Simulation summary

r²SCAN gives CuSe8Zr4 [F-43m] a bulk modulus B of 57 GPa.